Compound	Space group	Method	Remark	Formation energy [eV atom⁻¹]
AlC2CsS6	R-3	r2SCAN	-	-0.37
Cl6RbSbSr	P312	AM05	-	-1.64
Al3NiPtRh	P3m1	HSE06	doubtful: it includes the strain energy of another functional's geometry	-1.03
CaSe3	Cmcm	PET-OMat-S+D3(BJ) (machine-learned potential)	doubtful: it relaxed to a cell whose proportions differ from the given one's by over 8%	-0.85
HfTa2WC4	Pmm2	PBEsol	-	-0.57
Al3Au2Ba	P6/mmm	HSE06	doubtful: it includes the strain energy of another functional's geometry	-0.51
AsSbSr	Cmcm	PET-OMat-S (machine-learned potential)	-	-0.73
ordered Hf0.25Zr0.75TaN	I4mm	OFR2	-	-1.29
Al3RhSn2Ti3	P-62m	LDA	-	-0.41
CGeSi6Sn4	P1	r2SCAN	-	0.27
In2MgO6Zn2	R3m	r2SCAN+D3(BJ)-ATM	doubtful: it includes the strain energy of another functional's geometry	-1.90
CaNSnY2	P4/mmm	HSE06	doubtful: it includes the strain energy of another functional's geometry	-1.12